{"compound": "VIrO4(010) surface", "space_group": "Cmmm, No. 65", "method": "r²SCAN", "molecular H2 adsorption energy (DFT, r2SCAN) [eV]": -0.19}
{"compound": "ZnNiLi2Sb2(101) surface", "space_group": "I-42d, No. 122", "method": "r²SCAN", "molecular H2 adsorption energy (DFT, r2SCAN) [eV]": -0.50}
{"compound": "Ir3BaO6(001) surface", "space_group": "C2/m, No. 12", "method": "r²SCAN", "molecular H2 adsorption energy (DFT, r2SCAN) [eV]": -0.17}
{"compound": "In2PdRh(110) surface", "space_group": "Fm-3m, No. 225", "method": "r²SCAN", "molecular H2 adsorption energy (DFT, r2SCAN) [eV]": -0.19}
{"compound": "Ga2Ni2Mg(11-20) surface", "space_group": "P-3m1, No. 164", "method": "r²SCAN", "molecular H2 adsorption energy (DFT, r2SCAN) [eV]": -0.36}
{"compound": "NdMo6As2S6", "space_group": "R-3", "system": "(11-20) surface", "method": "r²SCAN", "molecular H2 adsorption energy (DFT, r2SCAN) [eV]": -0.44}
{"compound": "Zn2MgO3(10-10) surface", "space_group": "P31m, No. 157", "method": "r²SCAN", "molecular H2 adsorption energy (DFT, r2SCAN) [eV]": -0.20}
{"compound": "wolframite-type gallium tantalate(010) surface", "method": "r²SCAN", "molecular H2 adsorption energy (DFT, r2SCAN) [eV]": -0.07}
{"compound": "NbHfO3N(-111) surface", "space_group": "P-1, No. 2", "method": "r²SCAN", "molecular H2 adsorption energy (DFT, r2SCAN) [eV]": -0.12}
{"compound": "CaCo3O6", "space_group": "Cmcm", "system": "(001) surface", "method": "r²SCAN", "molecular H2 adsorption energy (DFT, r2SCAN) [eV]": -0.23}
{"compound": "PbBaO2(11-2) surface", "space_group": "C2/c, No. 15", "method": "r²SCAN", "molecular H2 adsorption energy (DFT, r2SCAN) [eV]": -0.07}
{"compound": "Al2IrLi(111) surface", "space_group": "Fm-3m, No. 225", "method": "r²SCAN", "molecular H2 adsorption energy (DFT, r2SCAN) [eV]": -0.08}
{"compound": "Zn7CdRh8Sb8(0001) surface", "space_group": "R-3m, No. 166", "method": "r²SCAN", "molecular H2 adsorption energy (DFT, r2SCAN) [eV]": -0.07}
{"compound": "AlNd3Br3(100) surface", "space_group": "Pm-3m, No. 221", "method": "r²SCAN", "molecular H2 adsorption energy (DFT, r2SCAN) [eV]": -0.27}
{"compound": "copper indium sulfide (CuInS2)", "space_group": "Pna2_1, No. 33", "system": "(010) face", "method": "r²SCAN", "molecular H2 adsorption energy (DFT, r2SCAN) [eV]": -0.06}
{"compound": "Cr5Mn2SbO12(10-10) surface", "space_group": "P-3m1, No. 164", "method": "r²SCAN", "molecular H2 adsorption energy (DFT, r2SCAN) [eV]": -0.32}
{"compound": "ReW5Si12(001) surface", "space_group": "Cmme, No. 67", "method": "r²SCAN", "molecular H2 adsorption energy (DFT, r2SCAN) [eV]": -0.58}
{"compound": "MoRe2As7", "space_group": "I4/mmm", "system": "(112) surface", "method": "r²SCAN", "molecular H2 adsorption energy (DFT, r2SCAN) [eV]": -0.48}
{"compound": "TiLa2O5(210) surface", "space_group": "Pnma, No. 62", "method": "r²SCAN", "molecular H2 adsorption energy (DFT, r2SCAN) [eV]": -0.09}
{"compound": "AgF", "space_group": "P63/mmc", "system": "(10-10) surface", "method": "r²SCAN", "molecular H2 adsorption energy (DFT, r2SCAN) [eV]": -0.12}
{"compound": "HfZrO4", "space_group": "P2/c", "system": "(11-1) surface", "method": "r²SCAN", "molecular H2 adsorption energy (DFT, r2SCAN) [eV]": -0.26}
{"compound": "InAu7CuNb(113) surface", "space_group": "Cm, No. 8", "method": "r²SCAN", "molecular H2 adsorption energy (DFT, r2SCAN) [eV]": -0.60}
{"compound": "Pd8GeS(001) surface", "space_group": "P-4, No. 81", "method": "r²SCAN", "molecular H2 adsorption energy (DFT, r2SCAN) [eV]": -0.31}
{"compound": "PdYSb(10-12) surface", "space_group": "P6_3mc, No. 186", "method": "r²SCAN", "molecular H2 adsorption energy (DFT, r2SCAN) [eV]": -0.20}